Relaxed structures from a DFT study of Ta at the Σ9 (114)[1-10] symmetric tilt grain boundary in fcc Ir

They can include metastable forms and reference structures, such as a clean host or a free molecule. Learned potentials proposed many of the starting structures, and made any amorphous part.

A periodic cell (Ir199Ta), relaxed in r2SCAN with the first 36 atoms held:
200
Lattice="10.8752 0 0 5.4376 11.5349 0 0 0 23.2829" pbc="T T T"
Ir 4.758 9.458 0.509
Ir 7.477 9.458 0.509
Ir 10.196 9.458 0.509
Ir 12.914 9.458 0.509
Ir 3.399 4.571 0.567
Ir 6.117 4.571 0.567
Ir 8.836 4.571 0.567
Ir 11.555 4.571 0.567
Ir 0.68 0.226 0.78
Ir 3.399 0.226 0.78
Ir 6.117 0.226 0.78
Ir 8.836 0.226 0.78
Ir 6.117 7.232 1.702
Ir 8.836 7.232 1.702
Ir 11.555 7.232 1.702
Ir 14.274 7.232 1.702
Ir 2.039 2.496 1.785
Ir 4.758 2.496 1.785
Ir 7.477 2.496 1.785
Ir 10.196 2.496 1.785
Ir 4.758 4.405 21.476
Ir 7.477 4.405 21.476
Ir 10.196 4.405 21.476
Ir 12.914 4.405 21.476
Ir 6.117 8.802 21.663
Ir 8.836 8.802 21.663
Ir 11.555 8.802 21.663
Ir 14.274 8.802 21.663
Ir 2.039 1.825 22.407
Ir 4.758 1.825 22.407
Ir 7.477 1.825 22.407
Ir 10.196 1.825 22.407
Ir 4.758 6.691 22.827
Ir 7.477 6.691 22.827
Ir 10.196 6.691 22.827
Ir 12.914 6.691 22.827
Ir 6.118 9.69 2.723
Ir 8.837 9.689 2.723
Ir 11.556 9.689 2.723
Ir 14.275 9.689 2.723
Ir 4.759 5.183 2.877
Ir 7.477 5.183 2.877
Ir 10.196 5.182 2.879
Ir 12.916 5.183 2.879
Ir 0.679 0.712 3.384
Ir 3.399 0.712 3.384
Ir 6.117 0.712 3.384
Ir 8.834 0.712 3.384
Ir 4.759 7.76 3.959
Ir 7.477 7.76 3.96
Ir 10.196 7.759 3.959
Ir 12.915 7.759 3.959
Ir 3.4 3.264 4.179
Ir 6.119 3.264 4.178
Ir 8.837 3.264 4.179
Ir 11.556 3.264 4.178
Ir 7.478 10.373 4.888
Ir 10.197 10.374 4.889
Ir 12.916 10.373 4.889
Ir 15.634 10.373 4.889
Ir 3.4 5.829 5.197
Ir 6.118 5.828 5.197
Ir 8.835 5.829 5.197
Ir 11.555 5.83 5.198
Ir 2.041 1.359 5.62
Ir 4.76 1.359 5.621
Ir 7.478 1.359 5.622
Ir 10.197 1.359 5.62
Ir 6.118 8.435 6.205
Ir 8.835 8.436 6.204
Ir 11.556 8.436 6.204
Ir 14.278 8.435 6.204
Ir 2.039 3.883 6.458
Ir 4.759 3.882 6.459
Ir 7.475 3.882 6.458
Ir 10.195 3.883 6.458
Ir 6.119 10.958 7.143
Ir 8.838 10.961 7.144
Ir 11.556 10.959 7.144
Ir 14.274 10.961 7.143
Ir 4.761 6.509 7.479
Ir 7.475 6.509 7.48
Ir 10.197 6.507 7.477
Ir 12.915 6.507 7.477
Ir 3.398 1.942 7.901
Ir 6.118 1.935 7.914
Ir 8.838 1.942 7.901
Ir 11.555 1.938 7.903
Ir 4.761 9.036 8.514
Ir 7.475 9.036 8.514
Ir 10.192 9.027 8.506
Ir 12.919 9.027 8.505
Ir 3.399 4.572 8.629
Ir 6.117 4.566 8.635
Ir 8.835 4.573 8.629
Ir 11.555 4.566 8.636
Ir 2.045 0.077 9.459
Ir 4.76 0.083 9.458
Ir 7.481 0.083 9.459
Ir 10.195 0.077 9.458
Ir 3.403 7.103 9.809
Ir 6.118 7.116 9.82
Ir 8.833 7.103 9.808
Ir 11.556 7.09 9.8
Ir 2.038 2.723 10.014
Ir 4.752 2.726 10.02
Ir 7.483 2.727 10.02
Ir 10.198 2.724 10.014
Ir 6.12 9.69 10.778
Ir 8.836 9.665 10.775
Ir 11.558 9.662 10.755
Ir 14.279 9.666 10.775
Ir 3.412 4.819 11.181
Ir 6.118 4.848 11.187
Ir 8.824 4.819 11.181
Ir 11.556 4.852 11.192
Ir 6.117 2.082 12.153
Ir 11.555 2.118 12.159
Ir 3.387 2.184 12.177
Ir 8.848 2.183 12.177
Ir 4.754 6.977 12.191
Ir 7.48 6.977 12.191
Ir 10.198 7.03 12.165
Ir 12.91 7.034 12.164
Ir 7.486 11.335 12.393
Ir 10.201 11.306 12.36
Ir 12.914 11.306 12.36
Ir 15.628 11.334 12.394
Ir 2.036 4.317 13.353
Ir 4.759 4.316 13.352
Ir 7.477 4.316 13.352
Ir 10.2 4.316 13.353
Ir 6.117 9.044 13.442
Ta 11.555 9.067 13.437
Ir 8.826 9.057 13.457
Ir 14.284 9.059 13.456
Ir 2.041 1.826 14.36
Ir 4.758 1.83 14.36
Ir 7.475 1.83 14.36
Ir 10.193 1.826 14.36
Ir 3.393 6.367 14.509
Ir 6.118 6.374 14.511
Ir 8.842 6.368 14.508
Ir 11.556 6.379 14.49
Ir 7.484 10.829 15.024
Ir 10.206 10.838 15.042
Ir 12.906 10.839 15.043
Ir 15.628 10.828 15.024
Ir 11.554 3.742 15.613
Ir 3.397 3.77 15.602
Ir 6.117 3.762 15.602
Ir 8.837 3.769 15.602
Ir 4.753 8.276 15.829
Ir 7.481 8.277 15.829
Ir 10.198 8.279 15.816
Ir 12.912 8.279 15.815
Ir 0.679 1.166 16.545
Ir 6.117 1.159 16.538
Ir 3.385 1.184 16.553
Ir 8.849 1.184 16.553
Ir 4.757 5.7 16.834
Ir 7.478 5.699 16.834
Ir 10.2 5.703 16.827
Ir 12.91 5.703 16.828
Ir 6.118 10.175 17.26
Ir 8.836 10.173 17.263
Ir 11.556 10.169 17.265
Ir 14.275 10.174 17.263
Ir 2.042 3.099 17.861
Ir 4.759 3.1 17.857
Ir 7.476 3.101 17.857
Ir 10.194 3.1 17.86
Ir 6.116 7.639 18.102
Ir 8.821 7.637 18.118
Ir 11.555 7.641 18.095
Ir 14.287 7.637 18.119
Ir 2.038 0.566 18.788
Ir 4.757 0.566 18.783
Ir 7.478 0.566 18.782
Ir 10.196 0.566 18.789
Ir 3.396 5.022 19.129
Ir 6.117 5.021 19.125
Ir 8.838 5.022 19.129
Ir 11.555 5.021 19.121
Ir 4.76 9.582 19.544
Ir 7.475 9.582 19.545
Ir 10.195 9.579 19.542
Ir 12.914 9.579 19.541
Ir 3.399 2.493 20.165
Ir 6.117 2.494 20.162
Ir 8.835 2.493 20.165
Ir 11.554 2.495 20.165
Ir 4.756 6.959 20.281
Ir 7.478 6.959 20.281
Ir 10.196 6.957 20.279
Ir 12.912 6.957 20.279
Ir 6.117 11.437 21.09
Ir 8.836 11.435 21.082
Ir 11.555 11.438 21.082
Ir 14.274 11.435 21.083

A periodic cell (Ir199Ta), relaxed in r2SCAN with the first 36 atoms held:
200
Lattice="10.8752 0 0 5.4376 11.5349 0 0 0 23.2829" pbc="T T T"
Ir 4.758 9.458 0.509
Ir 7.477 9.458 0.509
Ir 10.196 9.458 0.509
Ir 12.914 9.458 0.509
Ir 3.399 4.571 0.567
Ir 6.117 4.571 0.567
Ir 8.836 4.571 0.567
Ir 11.555 4.571 0.567
Ir 0.68 0.226 0.78
Ir 3.399 0.226 0.78
Ir 6.117 0.226 0.78
Ir 8.836 0.226 0.78
Ir 6.117 7.232 1.702
Ir 8.836 7.232 1.702
Ir 11.555 7.232 1.702
Ir 14.274 7.232 1.702
Ir 2.039 2.496 1.785
Ir 4.758 2.496 1.785
Ir 7.477 2.496 1.785
Ir 10.196 2.496 1.785
Ir 4.758 4.405 21.476
Ir 7.477 4.405 21.476
Ir 10.196 4.405 21.476
Ir 12.914 4.405 21.476
Ir 6.117 8.802 21.663
Ir 8.836 8.802 21.663
Ir 11.555 8.802 21.663
Ir 14.274 8.802 21.663
Ir 2.039 1.825 22.407
Ir 4.758 1.825 22.407
Ir 7.477 1.825 22.407
Ir 10.196 1.825 22.407
Ir 4.758 6.691 22.827
Ir 7.477 6.691 22.827
Ir 10.196 6.691 22.827
Ir 12.914 6.691 22.827
Ir 6.118 9.693 2.724
Ir 8.837 9.694 2.724
Ir 11.556 9.693 2.725
Ir 14.274 9.694 2.724
Ir 4.757 5.178 2.873
Ir 7.479 5.178 2.873
Ir 10.195 5.177 2.874
Ir 12.916 5.178 2.875
Ir 0.679 0.717 3.392
Ir 3.398 0.717 3.392
Ir 6.117 0.717 3.391
Ir 8.835 0.717 3.392
Ir 4.758 7.763 3.959
Ir 7.477 7.763 3.959
Ir 10.196 7.763 3.959
Ir 12.915 7.762 3.959
Ir 3.4 3.265 4.188
Ir 6.119 3.267 4.188
Ir 8.838 3.265 4.188
Ir 11.557 3.266 4.19
Ir 7.478 10.38 4.892
Ir 10.197 10.381 4.893
Ir 12.915 10.381 4.893
Ir 15.634 10.38 4.892
Ir 3.4 5.824 5.186
Ir 6.118 5.826 5.189
Ir 8.836 5.824 5.186
Ir 11.555 5.824 5.187
Ir 2.041 1.362 5.639
Ir 4.76 1.362 5.64
Ir 7.479 1.363 5.64
Ir 10.197 1.362 5.64
Ir 6.119 8.442 6.202
Ir 8.838 8.442 6.204
Ir 11.556 8.441 6.203
Ir 14.274 8.443 6.204
Ir 2.039 3.882 6.47
Ir 4.759 3.883 6.468
Ir 7.477 3.883 6.467
Ir 10.195 3.883 6.47
Ir 6.119 10.971 7.149
Ir 8.839 10.969 7.152
Ir 11.557 10.967 7.155
Ir 14.274 10.969 7.152
Ir 4.759 6.508 7.457
Ir 7.478 6.509 7.457
Ir 10.197 6.506 7.455
Ir 12.915 6.506 7.455
Ir 3.398 1.942 7.936
Ir 6.118 1.941 7.94
Ir 8.837 1.942 7.936
Ir 11.555 1.946 7.936
Ir 4.761 9.047 8.506
Ir 7.476 9.047 8.506
Ir 10.196 9.043 8.506
Ir 12.915 9.043 8.506
Ir 3.399 4.574 8.642
Ir 6.118 4.575 8.64
Ir 8.836 4.574 8.642
Ir 11.555 4.578 8.648
Ir 2.042 0.066 9.48
Ir 4.765 0.06 9.481
Ir 7.476 0.059 9.481
Ir 10.199 0.067 9.48
Ir 3.413 7.075 9.732
Ir 8.824 7.075 9.733
Ir 11.556 7.076 9.746
Ir 6.119 7.09 9.759
Ir 2.042 2.753 10.049
Ir 4.756 2.753 10.048
Ir 7.48 2.754 10.048
Ir 10.194 2.753 10.049
Ir 6.12 9.615 10.79
Ir 8.832 9.607 10.79
Ir 11.557 9.562 10.815
Ir 14.284 9.604 10.791
Ir 3.4 4.906 11.202
Ir 6.118 4.899 11.199
Ir 8.838 4.905 11.202
Ir 11.556 4.906 11.217
Ir 3.409 1.974 12.133
Ir 6.117 2.01 12.146
Ir 8.826 1.974 12.133
Ir 11.555 2.044 12.146
Ir 4.761 7.114 12.124
Ir 7.474 7.112 12.127
Ir 10.193 7.205 12.088
Ir 12.918 7.208 12.085
Ir 7.474 11.265 12.408
Ir 10.194 11.26 12.387
Ir 12.921 11.26 12.387
Ir 15.641 11.265 12.408
Ir 2.053 4.266 13.331
Ir 4.758 4.287 13.323
Ir 7.479 4.287 13.323
Ir 10.185 4.266 13.331
Ir 6.119 9.047 13.519
Ir 8.836 9.07 13.511
Ir 14.276 9.069 13.513
Ir 11.556 9.065 13.555
Ir 2.044 1.829 14.361
Ir 4.755 1.848 14.362
Ir 7.479 1.848 14.362
Ir 10.191 1.829 14.361
Ta 11.556 6.355 14.394
Ir 3.392 6.352 14.457
Ir 6.118 6.357 14.465
Ir 8.844 6.352 14.456
Ir 7.478 10.835 15.049
Ir 10.194 10.847 15.047
Ir 12.917 10.847 15.046
Ir 15.634 10.835 15.049
Ir 3.395 3.775 15.591
Ir 6.117 3.782 15.589
Ir 8.841 3.775 15.59
Ir 11.555 3.765 15.593
Ir 4.752 8.26 15.824
Ir 7.485 8.26 15.824
Ir 10.202 8.255 15.819
Ir 12.909 8.255 15.818
Ir 0.68 1.151 16.54
Ir 3.399 1.177 16.538
Ir 6.118 1.165 16.533
Ir 8.837 1.177 16.538
Ir 4.754 5.705 16.818
Ir 7.481 5.705 16.819
Ir 10.203 5.712 16.797
Ir 12.908 5.711 16.797
Ir 6.118 10.166 17.274
Ir 8.825 10.196 17.295
Ir 11.555 10.169 17.268
Ir 14.286 10.195 17.294
Ir 2.039 3.11 17.85
Ir 10.198 3.11 17.849
Ir 4.757 3.107 17.852
Ir 7.479 3.107 17.852
Ir 6.117 7.639 18.094
Ir 8.838 7.642 18.1
Ir 11.555 7.64 18.095
Ir 14.272 7.642 18.1
Ir 2.042 0.565 18.78
Ir 4.76 0.569 18.782
Ir 7.475 0.569 18.782
Ir 10.193 0.564 18.781
Ir 6.118 5.028 19.11
Ir 8.826 5.011 19.15
Ir 11.555 5.034 19.1
Ir 3.409 5.012 19.15
Ir 4.759 9.579 19.549
Ir 7.475 9.579 19.55
Ir 10.196 9.578 19.542
Ir 12.914 9.578 19.542
Ir 11.555 2.493 20.149
Ir 3.396 2.49 20.16
Ir 6.117 2.493 20.159
Ir 8.838 2.49 20.16
Ir 4.76 6.958 20.279
Ir 7.474 6.958 20.28
Ir 10.197 6.953 20.277
Ir 12.913 6.953 20.277
Ir 6.117 11.439 21.089
Ir 8.836 11.437 21.09
Ir 11.555 11.44 21.085
Ir 14.274 11.437 21.09

A periodic cell (Ir199Ta), relaxed in r2SCAN with the first 36 atoms held:
200
Lattice="10.8752 0 0 5.4376 11.5349 0 0 0 23.2829" pbc="T T T"
Ir 4.758 9.458 0.509
Ir 7.477 9.458 0.509
Ir 10.196 9.458 0.509
Ir 12.914 9.458 0.509
Ir 3.399 4.571 0.567
Ir 6.117 4.571 0.567
Ir 8.836 4.571 0.567
Ir 11.555 4.571 0.567
Ir 0.68 0.226 0.78
Ir 3.399 0.226 0.78
Ir 6.117 0.226 0.78
Ir 8.836 0.226 0.78
Ir 6.117 7.232 1.702
Ir 8.836 7.232 1.702
Ir 11.555 7.232 1.702
Ir 14.274 7.232 1.702
Ir 2.039 2.496 1.785
Ir 4.758 2.496 1.785
Ir 7.477 2.496 1.785
Ir 10.196 2.496 1.785
Ir 4.758 4.405 21.476
Ir 7.477 4.405 21.476
Ir 10.196 4.405 21.476
Ir 12.914 4.405 21.476
Ir 6.117 8.802 21.663
Ir 8.836 8.802 21.663
Ir 11.555 8.802 21.663
Ir 14.274 8.802 21.663
Ir 2.039 1.825 22.407
Ir 4.758 1.825 22.407
Ir 7.477 1.825 22.407
Ir 10.196 1.825 22.407
Ir 4.758 6.691 22.827
Ir 7.477 6.691 22.827
Ir 10.196 6.691 22.827
Ir 12.914 6.691 22.827
Ir 6.118 9.693 2.725
Ir 8.837 9.691 2.725
Ir 11.556 9.697 2.723
Ir 14.274 9.691 2.725
Ir 4.759 5.179 2.877
Ir 7.478 5.18 2.877
Ir 10.196 5.183 2.883
Ir 12.916 5.183 2.882
Ir 0.679 0.713 3.39
Ir 3.407 0.711 3.366
Ir 6.117 0.715 3.39
Ir 8.827 0.711 3.366
Ir 4.756 7.765 3.956
Ir 7.48 7.765 3.956
Ir 10.197 7.768 3.958
Ir 12.914 7.768 3.959
Ir 3.399 3.264 4.185
Ir 6.119 3.27 4.193
Ir 8.838 3.263 4.185
Ir 11.556 3.267 4.186
Ir 7.476 10.377 4.893
Ir 10.193 10.382 4.895
Ir 12.918 10.383 4.895
Ir 15.636 10.377 4.894
Ir 6.118 5.837 5.202
Ir 11.555 5.836 5.2
Ir 3.41 5.852 5.189
Ir 8.826 5.853 5.189
Ir 2.032 1.363 5.628
Ir 4.757 1.363 5.637
Ir 7.482 1.363 5.637
Ir 10.207 1.363 5.628
Ir 6.118 8.406 6.197
Ir 8.834 8.446 6.21
Ir 11.556 8.439 6.211
Ir 14.278 8.446 6.21
Ir 2.04 3.888 6.46
Ir 4.753 3.888 6.464
Ir 7.482 3.888 6.464
Ir 10.195 3.888 6.46
Ir 6.119 10.968 7.163
Ir 8.833 10.975 7.151
Ir 11.556 10.973 7.151
Ir 14.279 10.975 7.151
Ir 4.755 6.51 7.484
Ir 7.481 6.51 7.484
Ir 10.198 6.516 7.478
Ir 12.913 6.515 7.477
Ir 6.118 1.945 7.931
Ir 3.395 1.962 7.924
Ir 8.841 1.962 7.923
Ta 11.556 1.955 7.937
Ir 4.757 9.037 8.521
Ir 7.478 9.037 8.521
Ir 10.194 9.045 8.519
Ir 12.917 9.044 8.519
Ir 3.391 4.574 8.639
Ir 6.117 4.563 8.636
Ir 8.844 4.574 8.639
Ir 11.555 4.57 8.631
Ir 2.03 0.064 9.481
Ir 4.751 0.079 9.469
Ir 7.489 0.078 9.47
Ir 10.209 0.063 9.481
Ir 3.394 7.096 9.799
Ir 6.118 7.103 9.807
Ir 8.841 7.097 9.799
Ir 11.556 7.139 9.829
Ir 4.75 2.737 10.041
Ir 7.485 2.737 10.042
Ir 2.034 2.756 10.06
Ir 10.2 2.757 10.06
Ir 6.119 9.649 10.779
Ir 8.854 9.614 10.802
Ir 14.261 9.613 10.802
Ir 11.557 9.671 10.776
Ir 3.407 4.877 11.191
Ir 6.118 4.86 11.191
Ir 8.829 4.877 11.191
Ir 11.555 4.872 11.187
Ir 3.407 2.015 12.159
Ir 6.117 2.035 12.15
Ir 8.828 2.013 12.158
Ir 11.555 2.021 12.151
Ir 4.758 7.02 12.184
Ir 7.478 7.022 12.183
Ir 10.194 7.012 12.188
Ir 12.916 7.012 12.188
Ir 7.481 11.272 12.405
Ir 10.198 11.273 12.409
Ir 12.916 11.272 12.409
Ir 15.633 11.271 12.406
Ir 2.041 4.295 13.334
Ir 4.759 4.292 13.337
Ir 7.477 4.292 13.337
Ir 10.195 4.295 13.334
Ir 6.118 9.049 13.463
Ir 8.837 9.039 13.483
Ir 11.556 9.044 13.459
Ir 14.275 9.039 13.482
Ir 2.038 1.842 14.367
Ir 4.759 1.84 14.369
Ir 7.475 1.84 14.369
Ir 10.196 1.842 14.368
Ir 3.4 6.346 14.509
Ir 6.118 6.346 14.504
Ir 8.836 6.346 14.508
Ir 11.556 6.346 14.505
Ir 7.477 10.827 15.037
Ir 10.196 10.826 15.036
Ir 12.915 10.826 15.036
Ir 15.634 10.827 15.037
Ir 3.399 3.77 15.598
Ir 6.117 3.768 15.6
Ir 8.836 3.77 15.598
Ir 11.555 3.768 15.596
Ir 4.759 8.26 15.824
Ir 7.476 8.26 15.824
Ir 10.197 8.261 15.825
Ir 12.914 8.261 15.825
Ir 0.68 1.156 16.533
Ir 3.399 1.157 16.535
Ir 6.117 1.158 16.536
Ir 8.835 1.157 16.535
Ir 4.759 5.695 16.837
Ir 7.476 5.696 16.837
Ir 10.196 5.695 16.837
Ir 12.915 5.695 16.837
Ir 6.118 10.166 17.269
Ir 8.837 10.166 17.269
Ir 11.556 10.166 17.268
Ir 14.274 10.166 17.269
Ir 2.039 3.095 17.853
Ir 4.758 3.095 17.853
Ir 7.477 3.095 17.854
Ir 10.196 3.095 17.853
Ir 6.117 7.638 18.104
Ir 8.836 7.638 18.103
Ir 11.555 7.637 18.104
Ir 14.273 7.638 18.103
Ir 2.038 0.563 18.782
Ir 4.757 0.563 18.783
Ir 7.477 0.563 18.783
Ir 10.196 0.564 18.782
Ir 3.399 5.017 19.126
Ir 6.118 5.017 19.126
Ir 8.836 5.017 19.126
Ir 11.555 5.018 19.124
Ir 4.758 9.578 19.545
Ir 7.477 9.578 19.545
Ir 10.195 9.578 19.545
Ir 12.915 9.579 19.545
Ir 3.397 2.49 20.16
Ir 6.117 2.49 20.16
Ir 8.836 2.49 20.16
Ir 11.554 2.491 20.16
Ir 4.757 6.952 20.28
Ir 7.477 6.953 20.28
Ir 10.195 6.953 20.28
Ir 12.914 6.952 20.281
Ir 6.117 11.437 21.087
Ir 8.836 11.436 21.086
Ir 11.555 11.436 21.086
Ir 14.274 11.436 21.087

A slab (Ir199Ta), relaxed in r2SCAN with the first 36 atoms held:
200
Lattice="10.8752 0 0 5.4376 11.5349 0 0 0 35.73" pbc="T T F"
Ir 2.04 4.224 15.573
Ir 4.759 4.224 15.573
Ir 7.477 4.224 15.573
Ir 10.196 4.224 15.573
Ir 6.118 8.422 16.151
Ir 8.837 8.422 16.151
Ir 11.555 8.422 16.151
Ir 14.274 8.422 16.151
Ir 2.04 1.862 16.715
Ir 4.759 1.862 16.715
Ir 7.477 1.862 16.715
Ir 10.196 1.862 16.715
Ir 4.759 6.303 17.214
Ir 7.477 6.303 17.214
Ir 10.196 6.303 17.214
Ir 12.915 6.303 17.214
Ir 4.759 9.906 17.844
Ir 7.477 9.906 17.844
Ir 10.196 9.906 17.844
Ir 12.915 9.906 17.844
Ir 3.399 4.138 17.882
Ir 6.118 4.138 17.882
Ir 8.837 4.138 17.882
Ir 11.555 4.138 17.882
Ir 0.68 0.536 18.513
Ir 3.399 0.536 18.513
Ir 6.118 0.536 18.513
Ir 8.837 0.536 18.513
Ir 6.118 7.629 19.012
Ir 8.837 7.629 19.012
Ir 11.555 7.629 19.012
Ir 14.274 7.629 19.012
Ir 2.04 2.655 19.575
Ir 4.759 2.655 19.575
Ir 7.477 2.655 19.575
Ir 10.196 2.655 19.575
Ir 3.401 1.842 6.499
Ir 6.12 1.842 6.499
Ir 8.839 1.842 6.499
Ir 11.558 1.843 6.499
Ir 7.481 11.047 7.015
Ir 10.199 11.047 7.015
Ir 12.918 11.047 7.015
Ir 15.637 11.047 7.015
Ir 2.042 4.011 7.608
Ir 4.761 4.011 7.608
Ir 7.48 4.011 7.608
Ir 10.198 4.011 7.608
Ir 6.12 8.862 7.997
Ir 8.839 8.863 7.997
Ir 11.558 8.862 7.997
Ir 14.276 8.862 7.997
Ir 2.041 1.548 8.662
Ir 4.76 1.548 8.662
Ir 7.479 1.548 8.662
Ir 10.197 1.548 8.662
Ir 3.402 6.06 8.78
Ir 6.121 6.06 8.78
Ir 8.839 6.06 8.78
Ir 11.558 6.06 8.78
Ir 7.479 10.556 9.517
Ir 10.198 10.556 9.517
Ir 12.917 10.556 9.517
Ir 15.636 10.556 9.517
Ir 3.4 3.507 9.859
Ir 6.119 3.508 9.859
Ir 8.838 3.508 9.859
Ir 11.557 3.508 9.858
Ir 4.759 7.959 10.163
Ir 7.478 7.959 10.163
Ir 10.197 7.958 10.163
Ir 12.916 7.959 10.163
Ir 0.682 0.902 10.874
Ir 3.401 0.903 10.874
Ir 6.119 0.902 10.874
Ir 8.838 0.903 10.874
Ir 4.759 5.462 11.094
Ir 7.478 5.462 11.094
Ir 10.197 5.462 11.095
Ir 12.916 5.462 11.095
Ir 6.119 9.915 11.723
Ir 8.838 9.915 11.723
Ir 11.557 9.915 11.723
Ir 14.275 9.915 11.723
Ir 2.041 2.856 12.108
Ir 4.76 2.856 12.108
Ir 7.478 2.856 12.108
Ir 10.197 2.856 12.108
Ir 6.119 7.39 12.469
Ir 8.838 7.39 12.468
Ir 11.557 7.391 12.468
Ir 14.275 7.39 12.468
Ir 2.041 0.29 13.167
Ir 4.76 0.29 13.167
Ir 7.479 0.29 13.167
Ir 10.197 0.29 13.168
Ir 3.399 4.801 13.339
Ir 6.118 4.801 13.34
Ir 8.837 4.8 13.339
Ir 11.556 4.801 13.34
Ir 4.759 9.324 14.005
Ir 7.478 9.324 14.005
Ir 10.197 9.324 14.005
Ir 12.916 9.324 14.005
Ir 3.4 2.228 14.401
Ir 6.118 2.228 14.401
Ir 8.837 2.228 14.401
Ir 11.556 2.228 14.401
Ir 4.759 6.699 14.641
Ir 7.478 6.699 14.641
Ir 10.197 6.699 14.641
Ir 12.915 6.699 14.641
Ir 6.117 11.208 15.566
Ir 8.836 11.206 15.564
Ir 11.555 11.209 15.567
Ir 14.274 11.206 15.564
Ir 10.194 5.44 20.149
Ir 4.756 5.44 20.178
Ir 7.478 5.44 20.18
Ir 12.915 5.44 20.151
Ir 6.117 9.987 20.15
Ir 8.836 9.986 20.153
Ir 11.555 9.987 20.155
Ir 14.274 9.986 20.153
Ir 0.68 0.929 21.083
Ir 3.4 0.928 21.082
Ir 6.118 0.929 21.084
Ir 8.835 0.928 21.082
Ir 4.76 7.999 21.331
Ir 7.476 7.999 21.331
Ir 10.198 7.992 21.33
Ir 12.913 7.991 21.33
Ir 3.398 3.549 21.722
Ir 8.838 3.549 21.722
Ir 11.556 3.548 21.733
Ir 6.118 3.553 21.725
Ir 7.477 10.559 22.381
Ir 10.196 10.564 22.389
Ir 12.914 10.564 22.389
Ir 15.633 10.559 22.381
Ir 3.407 6.05 22.535
Ir 8.829 6.05 22.535
Ir 6.119 6.055 22.566
Ir 11.556 6.052 22.57
Ir 2.043 1.617 23.255
Ir 4.763 1.622 23.255
Ir 7.473 1.622 23.255
Ir 10.194 1.617 23.254
Ir 6.118 8.623 23.63
Ir 8.842 8.621 23.625
Ir 11.556 8.621 23.629
Ir 14.27 8.621 23.625
Ir 2.039 4.146 24.007
Ir 4.756 4.148 24.006
Ir 7.48 4.148 24.006
Ir 10.197 4.146 24.008
Ir 6.118 11.223 24.628
Ir 8.819 11.247 24.613
Ir 11.555 11.221 24.637
Ir 14.291 11.247 24.613
Ir 4.756 6.67 24.859
Ir 7.481 6.67 24.86
Ir 10.198 6.668 24.859
Ir 12.914 6.668 24.859
Ir 11.555 2.147 25.561
Ir 3.397 2.192 25.56
Ir 6.117 2.182 25.57
Ir 8.838 2.192 25.559
Ir 4.753 9.271 25.866
Ir 7.483 9.271 25.866
Ir 10.201 9.274 25.886
Ir 12.91 9.274 25.886
Ir 3.396 4.793 26.21
Ir 6.119 4.787 26.209
Ir 8.842 4.793 26.21
Ir 11.556 4.761 26.223
Ir 2.047 0.278 26.946
Ir 4.76 0.287 26.93
Ir 7.478 0.286 26.931
Ir 10.191 0.277 26.946
Ir 6.118 7.309 27.072
Ir 8.842 7.325 27.088
Ir 14.269 7.325 27.088
Ta 11.556 7.269 27.153
Ir 2.039 3.076 27.724
Ir 4.757 3.098 27.729
Ir 7.48 3.097 27.729
Ir 10.198 3.077 27.725
Ir 6.119 9.771 28.114
Ir 8.846 9.78 28.123
Ir 14.266 9.78 28.123
Ir 11.557 9.75 28.163
Ir 3.39 5.269 28.715
Ir 6.119 5.257 28.721
Ir 8.847 5.269 28.715
Ir 11.556 5.238 28.761
Ir 4.772 7.582 29.233
Ir 7.465 7.582 29.233
Ir 10.164 7.631 29.275
Ir 12.947 7.631 29.275
